DFT results

We ran BLYP on trigonal Ge7 Si4 Sn1 (#156) and found that its E_form is 0.09 eV atom⁻¹.
We ran PET-MAD-S 1.6 (machine-learned potential) on rhombohedral Na1 Rh1 S2 (#166) and found that its E_form is -0.97 eV atom⁻¹.